Calculated properties

| crystal | system | theory | remark | result |
|---|---|---|---|---|
| bare monoclinic ZrO2(-111) | reaction Zr(dmae)2* + Hdmae(g) → Zr(dmae)3* + H* (on O) (dmae = 2-dimethylaminoethoxide) at a top Zr atom (originally bonded to 6 O), 1.33 nm² cell | rev-vdW-DF2//r2SCAN+rVV10 | not checked against measurements; a state may be metastable; crowded by its periodic images | reaction energy of the ligand's uptake -0.97 eV |
| monoclinic HfO$_{2}$ | substitutional rhenium on the hafnium site, charge +3, atom: O with 1 Re at 1.84 Å and 2 Hf at 2.26 to 2.31 Å, 1.8 Å from the defect | PBEsol ΔSCF on r2SCAN geometries | such values missed their lab check | core-level O 1s binding-energy shift (relative to the same site in the perfect crystal) 1.79 eV; core-level O 1s binding-energy shift (relative to the mean over O's sites in the perfect crystal) 1.56 eV |
| homogeneous gas reaction in which Mo(CH$_{2}$CHCHCH$_{2}$)$_{2}$ oxidatively adds H$_{2}$O to afford MoH(CH$_{2}$CHCHCH$_{2}$)$_{2}$(OH) | - | PBE0-D3(BJ)//ωB97X-D3(BJ) | the same calculation in ωB97M-V missed its lab check on activation energies | activation enthalpy at 298 K (from separated reactants, triplet path) 100.5 kJ/mol |
| adsorbate-free W(110) | C atom (bonded to 3 H and C; one of 3 alike) of intact adsorbed NEt3, 0.88 nm⁻² coverage | PBEsol ΔSCF on r2SCAN+rVV10 geometries | not checked against measurements; the hole is probably overscreened in this small cell; a charge-transfer final state, so the main line may lie higher | core-level C 1s binding-energy shift (relative to C bonded to 3 H and C in gaseous NEt3, after adding the adsorbate-free surface's work function) 0.12 eV |
| surface Co(CO)$_{3}$(NO) splitting into Co(CO)$_{3}$ and NO, all adsorbed, on Co/Si-terminated CoSi(100) precovered with 2.6 N(CH$_{3}$)$_{2}$ per nm² | A = 1.17 nm² | harmonic transition-state theory on RPBE//rev-vdW-DF2 | a pose with a barely broken bond is lower; an adsorbed state may be short-lived; it may split as it lands; the layer rearranges into a higher form than its reference, and a lower one may exist; no saddle, as the path falls straight to the products; may be too fast, as any rise to the separated fragments isn't counted | log10 of the forward rate constant in s⁻¹ (200 °C) 13.0; log10 of the forward rate constant in s⁻¹ (300 °C) 13.1; log10 of the forward rate constant in s⁻¹ (400 °C) 13.1 |
| ZnTe (F-43m) at a substitutional P doping level of 2.8×10²⁰ cm⁻³ (Te-site dopant fraction x = 1.56%) | regular array of uncharged dopant atoms, r2SCAN+rVV10-optimized cell of the undoped host, spin-orbit effects omitted | LAK on r2SCAN geometries | the same calculation in HSE06 missed its lab check | rise of the absorption edge 0.166 eV; optical effective mass of the holes 0.528 m_e; unscreened plasma energy 0.852 eV |
| the reaction (CH3)3CNH2* → CH3C(CH2)(CH3)NH2* + H* on Rh(111) precovered with 2.5 Me-amd per nm² | 1.57 nm² cell, Me-amd: N,N'-dimethylacetamidinate | harmonic transition-state theory on r2SCAN+rVV10//rev-vdW-DF2 | the same calculation in rev-vdW-DF2 missed its lab check on clean surfaces' barriers; the slab's lower magnetic state isn't used; may be too fast, as any rise to the separated fragments isn't counted | log10 of the forward rate constant in s⁻¹ (200 °C) 6.5; log10 of the forward rate constant in s⁻¹ (300 °C) 7.6; log10 of the forward rate constant in s⁻¹ (400 °C) 8.3 |
| a-InGaO (In:Ga = 1:5) | O atom (bonded to 1 In and 2 Ga at 1.86 to 2.20 Å) (the lower in coupling of 2 such), sample 8, generated by quenching, no defect introduced | r2SCAN with semicore states | such values missed their lab check; a learned potential made the glass | quadrupole coupling C_Q of ¹⁷O 3.44 MHz |
| gas-phase reaction SiH$_{2}$(N(CH$_{3}$)$_{2}$)(OH) + H$_{2}$O → SiH(N(CH$_{3}$)$_{2}$)(OH)$_{2}$ + H$_{2}$ | - | transition-state theory with Eckart tunneling on CCSD(T)//ωB97X-D3(BJ) | the same calculation in ωB97M-V missed its lab check on rates | log10 of the rate constant in cm³ molecule⁻¹ s⁻¹ (100 °C, high-pressure limit) -31.9; log10 of the rate constant in cm³ molecule⁻¹ s⁻¹ (200 °C, high-pressure limit) -28.3; log10 of the rate constant in cm³ molecule⁻¹ s⁻¹ (300 °C, high-pressure limit) -25.8; log10 of the rate constant in cm³ molecule⁻¹ s⁻¹ (400 °C, high-pressure limit) -24.1 |
| hexagonal La$_{2}$O$_{3}$ | pair made of substitutional nitrogen on the oxygen site and substitutional hafnium on the lanthanum site, charge +1, spin 1/2, on the O site with 6 La at a mean 2.73 Å, about C1 symmetry, nucleus: La with 7 O at 2.35 to 2.85 Å, 4.83 Å from the atom with the most spin | HSE06 | this charge is never the stable one; the isotropic part lacks core polarization | isotropic ¹³⁹La hyperfine coupling a 9.53 MHz; axial ¹³⁹La hyperfine coupling b (A∥ = a + 2b) 1.54 MHz |
| ZnO | pair made of substitutional magnesium on the zinc site and substitutional copper on the zinc site, charge +1, spin 1, about C1 symmetry, nucleus: O with 1 Cu at 1.89 Å, 1 Mg at 1.97 Å and 2 Zn at 2.03 to 2.04 Å, 1.89 Å from the atom with the most spin | DD-PBE0 on HSE06 geometries | the sign means little, as η is near 1 | quadrupole coupling eQVzz/h of ¹⁷O 3.20 MHz |
| hydroxylated anatase TiO2(001), with 4.7 terminal OH per nm² | F atom (bonded to Si; one of 2 alike) of intact adsorbed SiF4, coverage 0.78 per nm² | PBEsol ΔSCF on r2SCAN+rVV10 geometries | its lab check passed, but had no case like this; the real surface's full reconstruction is left out | core-level F 1s binding energy (from the vacuum level of the adsorbate-free surface, calibrated to one measured line) 692.01 eV |